First-principles data

hybrid DFT (HSE06) gives Bi2AlCaLi [P3m1, no. 156] a net magnetization of 0.00 Bohr magnetons per atom.
HSEsol gives AlGe2Si2As [P3m1, no. 156] a net magnetization of 0.00 Bohr magnetons per atom.
DFT (PBEsol) predicts that AlCu2Ca [Pna2_1, no. 33] has a net magnetization of 0.00 Bohr magnetons per atom.
DFT (r2SCAN) predicts that Zr8Mg3N11 [R-3m, no. 166] has a net magnetization of 0.00 Bohr magnetons per atom.
r2SCAN+rVV10 gives Na3Se4 [Pm, no. 6] a net magnetization of 0.00 Bohr magnetons per atom.
DFT (r2SCAN) predicts that InCdMg5NaO8 [Immm, no. 71] has a net magnetization of 0.00 Bohr magnetons per atom.
r2SCAN+rVV10 predicts that K2CdGeO4 [Pca21] has a net magnetization of 0.00 Bohr magnetons per atom.
DFT (r2SCAN) gives Cs2PbGe [Ibca] a net magnetization of 0.00 Bohr magnetons per atom.
DFT (r2SCAN) predicts that Ta2H3 [Fdd2, no. 43] has a net magnetization of 0.00 Bohr magnetons per atom.
DFT (r2SCAN) predicts that Ba3Cs2O [Pmmn, no. 59] has a net magnetization of 0.00 Bohr magnetons per atom.
r2SCAN+rVV10 predicts that AuKH3 [P4/mbm, no. 127] has a net magnetization of 0.00 Bohr magnetons per atom.
DFT (r2SCAN) gives OsFe2Te6 [P-31m, no. 162] a net magnetization of 0.00 Bohr magnetons per atom.